r2SCAN gives M-YTaO4 in C2/c a mean separation ⟨d⟩ between tantalum and its 4 closest neighbors of 1.901 Å.
PBE gives monoclinic Sc2TaNbO8 in No. 5 a mean separation ⟨d⟩ between tantalum and its 4 closest neighbors of 1.919 Å and a mean separation ⟨d⟩ between niobium and its 4 closest neighbors of 1.905 Å.